DFT results

V$_2$WSi$_2$ (P4/mbm, tetragonal); rev-vdW-DF2 (remark: doubtful: it includes the strain energy of another functional's geometry); formation energy from the elements: -0.35 eV/atom
Pb3SSeTe (P3m1, trigonal); PET-OMat-S (machine-learned potential) (remark: doubtful: it relaxed to a cell whose proportions differ from the given one's by over 8%); formation energy from the elements: -0.35 eV/atom
ordered Cs$_{1.5}$Rb$_{0.5}$S (P-4m2, tetragonal); PBEsol+D3(BJ); formation energy from the elements: -1.20 eV/atom
LaPdGeN (P4/nmm); HSE06 (remark: doubtful: it includes the strain energy of another functional's geometry); formation energy from the elements: -1.02 eV/atom
InAl$_3$PSb$_3$ (R3m, rhombohedral); HSE06; formation energy from the elements: -0.31 eV/atom
AlGaV$_2$O$_8$ (C2/m, monoclinic); PBEsol; formation energy from the elements: -2.42 eV/atom
NaIrS$_2$ (P-3m1, trigonal); PET-OMAD-S (machine-learned potential); formation energy from the elements: -0.75 eV/atom
IrPTe (P213); PBEsol; formation energy from the elements: -0.56 eV/atom